Calculated properties

formula; symmetry; method; result
ordered Mg₃In₀.₅Al₀.₅; #123; DFT-r2SCAN; "elastic constant C11 74.4 GPa; elastic constant C12 33.0 GPa; elastic constant C13 32.2 GPa; elastic constant C33 74.7 GPa; elastic constant C44 26.9 GPa; elastic constant C66 28.3 GPa"
Ca2 Pd6 Sn1; #12; DFT-r2SCAN; "elastic constant C44 19.2 GPa; elastic constant C55 43.3 GPa; elastic constant C66 40.6 GPa; elastic constant C15 3.2 GPa; elastic constant C25 -2.9 GPa; elastic constant C35 3.4 GPa"
Cr1 S8 Ti4; #12; DFT-r2SCAN; "elastic constant C11 85.7 GPa; elastic constant C12 26.8 GPa; elastic constant C13 24.3 GPa; elastic constant C22 153 GPa; elastic constant C23 34.4 GPa; elastic constant C33 158 GPa"
C5 Ni2 Y4; #25; DFT-r2SCAN; "elastic constant C44 95.0 GPa; elastic constant C55 82.6 GPa; elastic constant C66 89.0 GPa"
B4 Cu1 Li6 O10; #1; DFT-r2SCAN; "elastic constant C11 174 GPa; elastic constant C12 69.0 GPa; elastic constant C13 28.1 GPa; elastic constant C22 83.2 GPa; elastic constant C23 27.0 GPa; elastic constant C33 219 GPa"
Co2SnGe; P21/c; DFT-r2SCAN; "elastic constant C44 106 GPa; elastic constant C55 108 GPa; elastic constant C66 58.8 GPa; elastic constant C15 1.3 GPa; elastic constant C25 3.1 GPa; elastic constant C35 -0.9 GPa"
T′-phase Sm₂CuO₄; -; DFT-r2SCAN; "elastic constant C11 287 GPa; elastic constant C12 168 GPa; elastic constant C13 67.9 GPa; elastic constant C33 254 GPa; elastic constant C44 41.5 GPa; elastic constant C66 138 GPa"
B4 Co5 Mg2; #69; DFT-r2SCAN; "elastic constant C11 358 GPa; elastic constant C12 89.6 GPa; elastic constant C13 98.6 GPa; elastic constant C22 258 GPa; elastic constant C23 147 GPa; elastic constant C33 380 GPa"
Al1 Ba2 S4; #11; r²SCAN+rVV10; "elastic constant C44 23.7 GPa; elastic constant C55 25.1 GPa; elastic constant C66 22.8 GPa; elastic constant C15 -18.0 GPa; elastic constant C25 0.6 GPa; elastic constant C35 -2.7 GPa"
La2IrAgZn; P21/m; DFT-r2SCAN; "elastic constant C44 12.4 GPa; elastic constant C55 23.4 GPa; elastic constant C66 23.0 GPa; elastic constant C15 4.4 GPa; elastic constant C25 -1.5 GPa; elastic constant C35 1.1 GPa"
ordered Y₃AsTe₀.₅Se₁.₅; #12; r²SCAN+rVV10; "elastic constant C11 178 GPa; elastic constant C12 27.1 GPa; elastic constant C13 31.6 GPa; elastic constant C22 141 GPa; elastic constant C23 72.0 GPa; elastic constant C33 133 GPa"
Cl1 In1 S1; #14; r²SCAN+rVV10; elastic constant C46 -9.1 GPa